Calculated properties

When Al at the Rh(111)/β-Si3N4(0001) coincidence interface (one solute atom per 1.56 nm², matched at 25:3 surface cells, rotated by 30°, Si3N4 strained by 2% and 2%) is calculated with RPBE (remark: the same calculation in r2SCAN missed its lab check; an idealized interface, with no sites tried inside the Si3N4), the Rice-Wang change in cleavage work per impurity atom (negative when embrittling), impurity left on the Rh side of the cleaved interface is 0.07 eV.

We ran HSE06 ΔSCF on the mean line of the regular Si atoms inside the Si in a stack of pseudomorphic Ge on Si(001) (remark: one small model of the interface) and found that its depth of the Si 2p core level below the Ge valence band maximum, calibrated using one measured XPS peak is 100.07 eV.

When the gas-phase dissociative electron attachment e⁻ + Zr(NEtMe)4 → Zr(NEtMe)3⁻ + NEtMe is calculated with r²SCAN-D4//ωB97X-D3(BJ) (remark: not checked against measurements), the thermodynamic threshold energy at 0 K is 3.45 eV.

When Cu_{i} migration in C (carbon) (Fd-3m, cubic) (path: the lowest for long-range travel, charge 0) is calculated with GGA-PBEsol (remark: a rival form or path lies close; the same calculation in r2SCAN missed its lab check), the lowest eigenvalue of the saddle-point elastic dipole tensor relative to the orientation-averaged ground state (positive for lattice expansion) is -20.5 eV, the intermediate principal value of the saddle-point elastic dipole tensor relative to the orientation-averaged ground state (positive = expansive) is -11.6 eV and the highest principal value of the activation elastic dipole tensor (saddle point minus orientation-averaged ground state, positive for expansion) is 24.2 eV.